First-principles data

Ti2CN (I41/amd), Ni migration by the vacancy mechanism, an ordered alloy, on Ti's site, paired with a vacancy of Ti by DFT-r2SCAN -> net atomic charge of Ni from Bader analysis, lowest-energy state 0.90 e, magnetic moment of Ni in the lowest-energy state 1.19 Bohr magnetons, relaxation volume in the lowest-energy state -2.7 Å3, shortest Ni-C distance in the lowest-energy state 2.05 Å, shortest Ni-N distance in the lowest-energy state 2.20 Å
pristine (110) surface of rutile SnO2, ordered monolayer of the sulfonic acid C6H6O3S (R-SO3H → RSO3* + H*, R = phenyl, H* on a surface anion), molecular coverage 3.11 nm⁻², 2 per periodic cell by optB88-vdW on rev-vdW-DF2 geometries (remark: this kind of calculation missed its lab check; sensitive to the slab's thickness; such changes were mostly too negative) -> vacuum level shift ΔE_vac on coating, excluding band bending -1.61 eV
amorphous In-Ga-Zn oxide (In:Ga:Zn = 3:2:1), O atom (bonded to 2 In and 1 Zn; 2.42 Å from the defect) at an O vacancy holding one H (charge +1; as H on metal; the missing O was bonded to 1 Ga and 3 Zn; nearest metals Ga at 1.8 Å, Zn at 2.1 Å, Zn at 2.4 Å, Zn at 2.5 Å and In at 3.2 Å) by LAK on r2SCAN geometries (remark: such values missed their lab check; a learned potential made the glass) -> ¹⁷O QCC (C_Q) 4.31 MHz
quartz-type germanium dioxide, nitrogen–nitrogen defect pair (N(O)–N(O)), charge -1, spin 1/2, about C1 symmetry, nucleus: N with 2 Ge at 1.75 Å, part of the defect, 2.83 Å from the atom with the most spin by r2SCAN on HSE06 geometries (remark: this charge is never the stable one; in a test radical the isotropic part was over 25% off the all-electron value) -> a_iso(¹⁴N) 49.6 MHz, ¹⁴N dipolar HFCC A_dip (A∥ = A_iso + 2A_dip) 5.18 MHz
CH3OH* dissociating to CH3* + OH* on Ru(0001) carrying 1.3 preadsorbed ethylbenzene per square nanometre, 1.59 nm² cell, PhEt: ethylbenzene by harmonic transition-state theory on RPBE//rev-vdW-DF2 (remark: only an estimate, as no saddle converged) -> log₁₀ of the forward rate constant k_f (s⁻¹) at 200 °C -1.6, log₁₀ of the forward rate constant k_f (s⁻¹) at 300 °C 0.7, log₁₀ of the forward rate constant k_f (s⁻¹) at 400 °C 2.4, log₁₀(k_−1/s⁻¹), reverse step, per site with θ = 1 for each reacting adsorbate, T = 300 °C -3.8, log10 of the unblocked reaction probability per gas-surface encounter at 300 °C (no blocking by the layer) -16.0
amorphous gallium-zinc oxide (1:2 Ga:Zn), Zn atom (bonded to 4 O at 1.89 to 2.15 Å), melt-quench model no. 7, without defects by LAK on r2SCAN geometries (remark: such values missed their lab check; a learned potential made the glass) -> C_Q(⁶⁷Zn) 27.7 MHz
the reactant complex of the gas-phase oxygen transfer Mo(EtCp)2 + N2O → MoO(EtCp)2 + N2, triplet by PW6B95-D3(BJ)//ωB97X-D3(BJ) (remark: not checked against measurements) -> enthalpy change from the free reactants at 298 K -10.4 kJ/mol
adsorbate-free Cu(111), surface Cu atom (bonded to 9 Cu, and to Ga and I of the adsorbate; level with the adsorbate-free surface's top heavy atom) beside reacted GaI3 (split into GaI (on Cu) and 2 × I (on Cu)), θ = 1.14 nm⁻² by PBEsol ΔSCF on r2SCAN+rVV10 geometries (remark: its lab check passed, but had no case like this; other products may be lower) -> Cu 2p3/2 binding energy (referenced to the Fermi level, calibrated to one measured line) 932.79 eV, ΔE_B(Cu 2p3/2) relative to the substrate line -0.02 eV
ZrO2 (P42/nmc), interstitial Fe by DFT-r2SCAN -> net atomic charge of Fe from Bader analysis, defect charge state -1 0.48 e
sellaite (magnesium fluoride), interstitial gold by G0W0 from r2SCAN + r2SCAN relaxation energies (remark: a lower state may be missing; spin-orbit coupling matters here, and is left out; less sure for a partly filled d or f shell; the host's gap may be too narrow; not converged with the cell's size; not checked against measurements) -> trap level E_t − E_v (+/-) 7.55 eV
reaction Ni(CH3C(O)CHC(CH2)O)(acac)* → Ni(acac)* + CH3C(O)CHC(CH2)O* on Al-terminated NiAl(100), acac: acetylacetonate by harmonic transition-state theory on r2SCAN+rVV10//rev-vdW-DF2 (remark: the same calculation in rev-vdW-DF2 missed its lab check on barriers; the barrier may be far too high, as the path may not begin at the reactant's lowest pose) -> log₁₀ of the forward rate constant k_f (s⁻¹) at 200 °C 4.5, log₁₀ of the forward rate constant k_f (s⁻¹) at 300 °C 6.2, log₁₀ of the forward rate constant k_f (s⁻¹) at 400 °C 7.3, log₁₀(k_−1/s⁻¹), reverse step, per site with θ = 1 for each reacting adsorbate, T = 300 °C -2.7
loss of H⁺ from the neutral complex [SnCl2(H2O)] to give [SnCl2(OH)]⁻ in water by r2SCAN-D4/SMD//B3LYP-D4 with 12 explicit outer waters (remark: the same calculation in ωB97M-V/SMD missed its lab check; the method's mean absolute error on like measurements is 2.6 log units) -> pKa (25 °C) 2.1
amorphous gallium-zinc oxide (5:1 Ga:Zn), O atom (bonded to 3 Ga; 3.02 Å from the defect) at an O vacancy with one H 2.9 Å away (charge -1; as H on metal; the missing O was bonded to 3 Ga; the metals nearest to the vacant site are Ga at 1.6 Å, Ga at 1.6 Å, Ga at 2.1 Å, Ga at 3.4 Å and Ga at 3.4 Å) by DFT-r2SCAN (remark: such values missed their lab check; a learned potential made the glass; metals trap two of the electrons) -> ¹⁷O QCC (C_Q) 4.78 MHz, quadrupolar asymmetry 0.25
interstitial F in a heterostructure of monoclinic HfO2(010) between TiN(001) electrodes carrying 3.7 extra O per square nanometre, depth in electrode 2.3 Å (from interface 1), sheet density 9.4×10¹³ cm⁻² by LAK (remark: one site in one model; the defect moves or rebonds away from this site; another form of the defect shifts it differently; only its sign was checked against measurements) -> ΔSBH for electrons (positive = increase in effective work function) -0.26 eV
La on W's site in amorphous W2C, mean over sites by DFT-r2SCAN (remark: not checked against measurements; a learned potential made the glass; some hops end in hardly any well; some hops differ from the host atom's; only 1 site gave a value; sites were chosen for an easy hop of the host's atom) -> vacancy-hop activation energy relative to W self-diffusion (migration barrier difference minus binding energy) -1.94 eV
pristine TiN (100) facet, W atom (in C10H24N3W; bonded to 3 N, and to N of the surface) of the adsorbed product of the step W(NtBu)2(NMe2)2 → W(NtBu)2(NMe2)* + NMe2*, θ = 0.86 nm⁻² by RPBE ΔSCF on r2SCAN+rVV10 geometries (remark: its lab check passed, but had no case like this; its calibration, in a metal, may not carry over; the product may have lower forms; less sure for a transition metal in a compound) -> W 4f7/2 binding energy (referenced to the Fermi level, calibrated to one measured line) 32.42 eV